DFT results

crystal	space group	case	functional	remark	net spin on the atom (in its Voronoi cell) [electrons]
diamond cubic Si	Fd3̄m	Ga–Ga defect pair (Ga_Si–Ga_Si), charge -1, spin 1/2, about D3d symmetry, nucleus: Si with 4 Si at 2.35 to 2.36 Å, 3.75 Å from the atom with the most spin, mean of 6 alike	DD-PBE0 on HSE06 geometries	-	0.029
alpha-quartz SiO₂	P3₂21	O–O defect pair (Oᵢ–Oᵢ), charge -1, spin 1/2, about C1 symmetry, nucleus: Si with 4 O at 1.61 to 1.62 Å, 2.92 Å from the atom with the most spin	r2SCAN on HSE06 geometries	-	0.000
monoclinic HfO₂	-	F–N defect pair (F_O–N_O), charge -1, spin 1/2, on the O site with 4 Hf at a mean 2.20 Å and the O site with 3 Hf at a mean 2.08 Å, about C1 symmetry, nucleus: Hf with 6 O at 2.07 to 2.28 Å and 1 F at 2.17 Å, with the most spin	PBEsol on HSE06 geometries	-	0.220
4H-SiC	-	As–N defect pair (As_Si–Nᵢ), 4H polytype, charge +1, spin 1/2, on the quasi-cubic site of Si, about C1 symmetry, nucleus: C with 3 Si at 1.87 to 1.92 Å and 1 As at 1.89 Å, 2.84 Å from the atom with the most spin	r2SCAN on HSE06 geometries	-	0.027
beta-Si₃N₄	P6₃/m	interstitial N, charge -2, spin 1/2, about C1 symmetry, nucleus: Si with 4 N at 1.70 to 1.76 Å, 2.89 Å from the atom with the most spin	r2SCAN on HSE06 geometries	this charge is never the stable one	-0.001
zinc-blende SiGe	-	Fe interstitial, an ordered alloy, charge +1, spin 3/2, about C3v symmetry, nucleus: Ge with 4 Si at 2.40 to 2.44 Å and 1 Fe at 2.84 Å, 2.84 Å from the atom with the most spin, mean of 3 alike	r2SCAN on HSE06 geometries	-	-0.019
Si2N2O	Cmc21	Al on Si's site, charge +1, spin 1, about C1 symmetry, nucleus: Al with 1 O at 1.67 Å and 3 N at 1.79 to 1.90 Å, part of the defect, 1.88 Å from the atom with the most spin	DD-PBE0 on HSE06 geometries	-	-0.007
zircon-type HfSiO₄	-	substitutional N impurity at the O site, charge 0, spin 1/2, about Cs symmetry, nucleus: Hf with 7 O at 2.11 to 2.31 Å and 1 N at 2.27 Å, 2.27 Å from the atom with the most spin	DD-PBE0 on HSE06 geometries	-	-0.010